{"compound": "AlV₃Zr₂", "space_group": "R-3m", "system": "Zn_Al, 1-in-4 replacement", "method": "PET-MAD-S 1.6 (machine-learned potential)", "substitution energy E_sub [eV]": 0.66}
{"compound": "NbRhPtCu", "space_group": "I-4m2", "system": "Fe substituting for Rh, 1 in 8", "method": "DFT-r2SCAN", "substitution energy E_sub [eV]": 1.29}
{"compound": "Ag₅Pd₇", "space_group": "Pmm2", "system": "Pt_Pd (site 1 of 5), 1-in-21 replacement", "method": "DFT-r2SCAN", "substitution energy E_sub [eV]": 0.08}
{"compound": "BiC₂Sc₄", "space_group": "R-3m", "system": "Pb_Bi, 1-in-4 replacement", "method": "N12", "remark": "doubtful: it includes the strain energy of another functional's geometry", "substitution energy E_sub [eV]": 0.27}
{"compound": "α-elemental bismuth", "system": "Y_Bi, 1-in-32 replacement", "method": "DFT (LDA)", "remark": "doubtful: it includes the strain energy of another functional's geometry", "substitution energy E_sub [eV]": -1.15}
{"compound": "AlIn₂Mg₉", "space_group": "P4/mmm", "system": "Ca_Mg (site 1 of 4), 1-in-36 replacement", "method": "SOGGA", "substitution energy E_sub [eV]": -0.09}
{"compound": "CrN₄Ti₃", "space_group": "Pmmm", "system": "Mn_Ti (site 2 of 2), 1-in-12 replacement", "method": "SevenNet-0 (machine-learned potential)", "substitution energy E_sub [eV]": 2.83}
{"compound": "Pb2SeTe", "space_group": "Pm", "system": "Br substituting for Te (site 2 of 3), 1 in 6", "method": "DFT-PBEsol", "remark": "doubtful", "substitution energy E_sub [eV]": -0.76}
{"compound": "Sc8GeAs5", "space_group": "I-4", "system": "P substituting for As (site 1 of 2), 1 in 10", "method": "DFT (LDA)", "remark": "doubtful: it includes the strain energy of another functional's geometry", "substitution energy E_sub [eV]": -0.27}
{"compound": "Al₇Ni", "space_group": "Fm-3m", "system": "Sn_Al (next to 12 Al), 1-in-28 replacement", "method": "DFT-HSE06", "substitution energy E_sub [eV]": 1.34}
{"compound": "CuGaTe₄Zn₂", "space_group": "I-42m", "system": "Se_Te, 1-in-20 replacement", "method": "DFT-HSE06", "substitution energy E_sub [eV]": -0.34}
{"compound": "monoclinic BaIrO3", "space_group": "C2/m", "system": "Co substituting for Ir (site 2 of 4), 1 in 6", "method": "DFT-PBEsol", "substitution energy E_sub [eV]": -1.40}
{"compound": "At₃CaCs", "space_group": "P6₃/mmc", "system": "Ba_Cs, 1-in-6 replacement", "method": "SCAN+rVV10", "remark": "doubtful: it includes the strain energy of another functional's geometry", "substitution energy E_sub [eV]": 1.65}
{"compound": "Ru2B3", "space_group": "P63/mmc", "system": "Cr substituting for Ru, 1 in 16", "method": "DFT-HSE06", "substitution energy E_sub [eV]": 1.47}
{"compound": "Ge₆SiSn", "space_group": "P3m1", "system": "As_Ge (site 8 of 12), 1-in-36 replacement", "method": "DFT-r2SCAN", "substitution energy E_sub [eV]": 0.25}
{"compound": "Li3HTeO4", "space_group": "P21/m", "system": "Pb substituting for Li (site 1 of 2), 1 in 12", "method": "mBEEF", "remark": "doubtful: it includes the strain energy of another functional's geometry", "substitution energy E_sub [eV]": 4.41}
{"compound": "Hf₂S₄Se₂Sn", "space_group": "P-3m1", "system": "Te_Se, 1-in-8 replacement", "method": "r²SCAN+D3(BJ)", "substitution energy E_sub [eV]": 0.79}
{"compound": "Pd₅Zn₆", "space_group": "C2/m", "system": "Pt_Pd (site 3 of 3), 1-in-15 replacement", "method": "DFT-PBEsol", "substitution energy E_sub [eV]": -0.02}
{"compound": "BrCl₂Cs₄H", "space_group": "P2/m", "system": "Rb_Cs (next to 2 Br, 3 Cl and 1 H), 1-in-16 replacement", "method": "DFT-PBEsol", "substitution energy E_sub [eV]": 0.07}
{"compound": "Mg3HgTe4", "space_group": "P-43m", "system": "Br substituting for Te, 1 in 16", "method": "DFT-r2SCAN", "substitution energy E_sub [eV]": 0.10}
{"compound": "Pd20Te7", "space_group": "R-3", "system": "Se substituting for Te (12-fold site), 1 in 14", "method": "MACE-MPA-0 (machine-learned potential)", "substitution energy E_sub [eV]": 0.76}
{"compound": "D019 InTi₃", "space_group": "P6₃/mmc", "system": "Pt_In, 1-in-6 replacement", "method": "BLYP", "remark": "doubtful: it includes the strain energy of another functional's geometry", "substitution energy E_sub [eV]": -1.19}
{"compound": "PdSiZr", "space_group": "Pnma", "system": "Cd_Pd, 1-in-8 replacement", "method": "MS1", "remark": "doubtful: it includes the strain energy of another functional's geometry", "substitution energy E_sub [eV]": 2.46}
{"compound": "AsNbPTa", "space_group": "Cc", "system": "Si_As (site 1 of 2), 1-in-8 replacement", "method": "DFT-PBEsol", "substitution energy E_sub [eV]": 0.76}